Sc2TiAl3 (space group No. 194)
functional: DFT-r2SCAN
absolute value of the nuclear quadrupole coupling constant of titanium: 10.9 MHz
Ti NQR frequency ν_NQR (highest line): 2.34 MHz
electric field gradient V_zz at Al: -2.53 ×10²¹ V/m²
EFG asymmetry parameter η at the Al site: 0.64
absolute value of the nuclear quadrupole coupling constant of aluminum: 8.95 MHz
Al NQR frequency ν_NQR (highest line): 2.51 MHz

BaYCuSe3 (space group No. 11)
functional: r²SCAN+SOC
spin splitting ΔE_VB: 0.00 meV
valence-band spin-splitting coefficient α: 0.00 eV Å
spin splitting Δ_CB: 0.00 meV
spin-splitting parameter α of the conduction band: 0.00 eV Å

Ba2ZnGa4Al3 (space group P-4m2)
functional: DFT-r2SCAN
remark: metallic, and in good metals electrons carry most of the heat
electronic thermal conductivity LσT at room temperature (Wiedemann–Franz): 25 W m⁻¹ K⁻¹
ratio of bulk to shear moduli (K/G): 1.59
longitudinal elastic wave velocity (v_l): 4.40 km/s
shear wave velocity: 2.57 km/s
average acoustic velocity: 2.85 km/s
θ_D: 301 K
lower limit of lattice thermal conductivity: 0.67 W m⁻¹ K⁻¹

Ti3W2MoB4 (space group No. 38)
functional: DFT-r2SCAN
ε_2^inter(3 eV): 17
ε_2^inter(5 eV): 12

Ba4CaMn2MoO12 (space group No. 160)
functional: DFT-HSE06
calculated direct gap E_g^dir: 3.34 eV

FeCoPt (space group No. 44)
functional: DFT-r2SCAN
Fe atomic magnetic moment μ(Fe): 3.18 μ_B
Co atomic magnetic moment μ(Co): 2.03 μ_B
Pt atomic magnetic moment μ(Pt): 0.39 μ_B

La2PdAl2 (space group No. 12)
functional: DFT-r2SCAN
σ_abs/V for a small spherical nanoparticle in water at λ = 400–700 nm: 18 μm²/μm³
σ_abs/V for a small spherical nanoparticle in water at λ = 700–1350 nm: 5.0 μm²/μm³

KClF4 (space group No. 140)
functional: DFT-r2SCAN
energy above the hull (EAH): 0.0 meV per atom
atomisation energy per atom: 2.49 eV per atom
theoretical density: 2.50 g/cm^3

Hf2FeCo2IrAl2 (space group No. 115)
functional: DFT-r2SCAN
Hf 5d electron count per atom (filled states): 3.2
Hf 5d-band center vs. E_F (occupied states): -2.80 eV
Fe 3d electron count per atom (filled states): 7.0
Fe 3d-band center vs. E_F (occupied states): -1.34 eV
Co 3d electron count per atom (filled states): 7.9
Co 3d-band center vs. E_F (occupied states): -1.95 eV

Y10Al3Bi3 (space group No. 189)
functional: DFT-r2SCAN
remark: metallic, and in good metals electrons carry most of the heat
ratio of bulk to shear moduli (K/G): 1.43
longitudinal elastic wave velocity (v_l): 4.49 km/s
shear wave velocity: 2.70 km/s
average acoustic velocity: 2.99 km/s
θ_D: 291 K
lower limit of lattice thermal conductivity: 0.59 W m⁻¹ K⁻¹

C14H9CuNO5 (space group P21)
functional: r²SCAN+rVV10
stiffness matrix element C46: 5.2 GPa

ZrCuIn (space group No. 63)
functional: DFT-r2SCAN
density of electronic states at ε_F: 0.46 per eV per atom

Y5Mg16Cu5 (space group Cmcm)
functional: DFT-r2SCAN
calculated bandgap energy: 0.00 eV

InSnO2 (space group No. 166)
functional: DFT-r2SCAN
electric field gradient V_zz at In: 6.91 ×10²¹ V/m²
EFG asymmetry parameter η at the In site: 0.00
absolute value of the nuclear quadrupole coupling constant of indium: 129 MHz
In NQR frequency ν_NQR (highest line): 21.5 MHz
electric field gradient V_zz at Sn: 10.1 ×10²¹ V/m²
EFG asymmetry parameter η at the Sn site: 0.00

YRhGa4Al (space group No. 123)
functional: DFT-r2SCAN
shear modulus G: 57.4 GPa
tensile modulus: 144 GPa
Poisson's ratio: 0.25
theoretical density: 6.58 g/cm^3
modulus of hydrostatic compression: 97.6 GPa
universal anisotropy index A^U: 0.21

MgNi2RhC (space group No. 123)
functional: DFT-r2SCAN
nearest-neighbour Ni–C distance: 1.90 Å
nearest-neighbour Rh–C distance: 2.00 Å
nearest-neighbour Mg–Rh distance: 2.69 Å